With r²SCAN, we obtain for Sr$_2$TmRuO$_6$ (space group P2$_1$/c, no. 14) an average spin moment m$_s$ per Ru site including the moments it induces of 2.91 μB. Calculations on K$_3$Na$_3$MgBr$_8$ (space group R$\bar{3}$m, no. 166) with r2SCAN+rVV10 yield a mean K Bader volume of 21.5 Å3, a mean Na Bader volume of 9.8 Å3, a mean Mg Bader volume of 6.2 Å3 and a mean Br Bader volume of 42.7 Å3. With r²SCAN, we obtain for K$_2$(H$_6$TeO$_6$)(NO$_3$)$_2$·2H$_2$O (space group P2$_1$/c, no. 14) a C46 of -4.9 GPa. With r2SCAN+rVV10, we obtain for rock-salt LaS (space group Fm$\bar{3}$m, no. 225) a C11 of 212 GPa, a C12 of 25.9 GPa and a C44 of 23.4 GPa. Calculations on La$_8$As$_3$PSe$_4$ (space group R$\bar{3}$m, no. 166) with r2SCAN+rVV10 yield a mean La Bader volume of 23.1 Å3, a mean As Bader volume of 34.5 Å3, a mean P Bader volume of 32.8 Å3 and a mean Se Bader volume of 33.9 Å3. With r²SCAN, we obtain for AgAsS (space group Pnma, no. 62) a VB1–VB2 splitting of 0.29 eV. With HSE06, we obtain for RbCO (space group I4/mmm) a calculated lowest direct bandgap of 3.53 eV and a bandgap calculated with spin–orbit coupling (SOC) of 3.51 eV. Calculations on ScZnGe$_2$ (space group I4/mmm, no. 139) with r²SCAN yield a 3d orbital population per Sc atom (occupied states) of 2.1, a scandium 3d band centre (filled states only, Fermi level at zero) of -2.31 eV, a 3d orbital population per Zn atom (occupied states) of 9.9, a zinc 3d band centre (filled states only, Fermi level at zero) of -7.84 eV, a 4s orbital population per Ge atom (occupied states) of 1.5 and a germanium 4s band centre (filled states only, Fermi level at zero) of -8.56 eV.